compound	space group	theory	result
monoclinic Ba2AgIn2	C2/m	DFT (r2SCAN)	Ag–In nearest-neighbor distance 2.87 Å; Ba–Ag nearest-neighbor distance 3.21 Å
hexagonal VWPt6	P-6m2	DFT (r2SCAN)	Pt–Pt nearest-neighbor distance 2.69 Å; V–Pt nearest-neighbor distance 2.76 Å; W–Pt nearest-neighbor distance 2.76 Å
Ca3Ni2In7	Cmmm	DFT (r2SCAN)	Ni–In nearest-neighbor distance 2.51 Å; Ca–In nearest-neighbor distance 3.28 Å
Ni2Rh5Pt2	C2/m	DFT (r2SCAN)	Pt–Pt nearest-neighbor distance 2.63 Å; Ni–Rh nearest-neighbor distance 2.64 Å; Rh–Rh nearest-neighbor distance 2.66 Å
rhombohedral CsInAl2Br8	R-3	r2SCAN+rVV10	Al–Br nearest-neighbor distance 2.30 Å; In–Br nearest-neighbor distance 3.30 Å; Cs–Br nearest-neighbor distance 3.74 Å
cubic Fr2MgFe(CN)6	Fm-3m	DFT (r2SCAN)	C–N nearest-neighbor distance 1.17 Å; Fe–C nearest-neighbor distance 1.88 Å; Mg–N nearest-neighbor distance 2.16 Å; Fr–N nearest-neighbor distance 3.71 Å
hexagonal Sr2Sn3O8	P6_3mc	DFT (r2SCAN)	Sn–O nearest-neighbor distance 2.05 Å; Sr–O nearest-neighbor distance 2.32 Å
Li4Cr3V3O12	P-1	r2SCAN+U	V–O nearest-neighbor distance 1.88 Å; Cr–O nearest-neighbor distance 1.95 Å; Li–O nearest-neighbor distance 2.08 Å
orthorhombic TiNbGa2	Amm2	DFT (r2SCAN)	Ga–Ga nearest-neighbor distance 2.46 Å; Ti–Ga nearest-neighbor distance 2.62 Å; Nb–Ga nearest-neighbor distance 2.64 Å
triclinic C20H24Mo2N2O8	P-1	r2SCAN+rVV10	H–C nearest-neighbor distance 1.08 Å; C–O nearest-neighbor distance 1.27 Å; N–C nearest-neighbor distance 1.34 Å; C–C nearest-neighbor distance 1.39 Å; Mo–O nearest-neighbor distance 2.09 Å
tetragonal silver tetrafluoroaurate	I4/mcm	DFT (r2SCAN)	Au–F nearest-neighbor distance 1.95 Å; Ag–F nearest-neighbor distance 2.50 Å
monoclinic RbTmSiSe4	P2_1/m	r2SCAN+rVV10	Si–Se nearest-neighbor distance 2.24 Å; Tm–Se nearest-neighbor distance 2.81 Å; Rb–Se nearest-neighbor distance 3.31 Å
NbPN3	Amm2	DFT (r2SCAN)	P–N nearest-neighbor distance 1.60 Å; Nb–N nearest-neighbor distance 2.06 Å
TaVAl	Amm2	DFT (r2SCAN)	V–V nearest-neighbor distance 2.39 Å; Al–Al nearest-neighbor distance 2.47 Å; V–Al nearest-neighbor distance 2.47 Å; Ta–Al nearest-neighbor distance 2.92 Å; Ta–V nearest-neighbor distance 2.93 Å
tetragonal Zr3Zn2Al	P4/mmm	DFT (r2SCAN)	Zr–Zn nearest-neighbor distance 2.90 Å; Zr–Al nearest-neighbor distance 2.97 Å
monoclinic K3Pm2BiSe6	C2/m	r2SCAN+rVV10	Pm–Se nearest-neighbor distance 2.95 Å; Bi–Se nearest-neighbor distance 2.96 Å; K–Se nearest-neighbor distance 3.28 Å
monoclinic TlCoPuS3	P2_1/m	DFT (r2SCAN)	Co–S nearest-neighbor distance 2.28 Å; Pu–S nearest-neighbor distance 2.72 Å; Tl–S nearest-neighbor distance 3.19 Å
orthorhombic Sc5MgPt6	Immm	DFT (r2SCAN)	Sc–Pt nearest-neighbor distance 2.80 Å; Mg–Pt nearest-neighbor distance 2.86 Å
rhombohedral RbLi2BiI6	R-3	r2SCAN+rVV10	Li–I nearest-neighbor distance 2.97 Å; Bi–I nearest-neighbor distance 3.08 Å; Rb–I nearest-neighbor distance 3.62 Å
tetragonal LiAgGa2Se4	I-4	DFT (r2SCAN)	Ga–Se nearest-neighbor distance 2.42 Å; Li–Se nearest-neighbor distance 2.56 Å; Ag–Se nearest-neighbor distance 2.65 Å
cubic PtInSb	F-43m	DFT (r2SCAN)	Pt–In nearest-neighbor distance 2.80 Å; Pt–Sb nearest-neighbor distance 2.80 Å
rhombohedral Tl2PbNp3S8	R3m	r2SCAN+rVV10	Np–S nearest-neighbor distance 2.65 Å; Pb–S nearest-neighbor distance 2.73 Å; Tl–S nearest-neighbor distance 2.92 Å
Mg5NiPd4	P4/mmm	DFT (r2SCAN)	Mg–Ni nearest-neighbor distance 2.64 Å; Mg–Pd nearest-neighbor distance 2.72 Å
tetragonal ZnRu2O6	P4_2/mnm	DFT (r2SCAN)	Ru–O nearest-neighbor distance 1.92 Å; Zn–O nearest-neighbor distance 2.06 Å
InNb2F11	Ibam	DFT (r2SCAN)	Nb–F nearest-neighbor distance 1.88 Å; In–F nearest-neighbor distance 2.71 Å
La11Ni4Si6	C2/m	DFT (r2SCAN)	Ni–Si nearest-neighbor distance 2.44 Å; La–Ni nearest-neighbor distance 2.82 Å; La–Si nearest-neighbor distance 3.09 Å
orthorhombic Sr2Au	Pnma	DFT (r2SCAN)	Sr–Au nearest-neighbor distance 3.23 Å
KTlPaCl6	P-31c	r2SCAN+rVV10	Pa–Cl nearest-neighbor distance 2.65 Å; K–Cl nearest-neighbor distance 3.11 Å; Tl–Cl nearest-neighbor distance 3.17 Å
SrCaMg4	F-43m	DFT (r2SCAN)	Mg–Mg nearest-neighbor distance 3.16 Å; Ca–Mg nearest-neighbor distance 3.71 Å; Sr–Mg nearest-neighbor distance 3.71 Å
tetragonal Ca2IrZn7	P-4m2	DFT (r2SCAN)	Zn–Zn nearest-neighbor distance 2.49 Å; Ir–Zn nearest-neighbor distance 2.52 Å; Ca–Zn nearest-neighbor distance 3.10 Å
rhombohedral RbK2Ag3P2	R-3m	r2SCAN+rVV10	Ag–P nearest-neighbor distance 2.45 Å; K–P nearest-neighbor distance 3.24 Å; Rb–K nearest-neighbor distance 3.74 Å
monoclinic Na2PtRh2O6	C2/m	DFT (r2SCAN)	Pt–O nearest-neighbor distance 2.03 Å; Rh–O nearest-neighbor distance 2.05 Å; Na–O nearest-neighbor distance 2.39 Å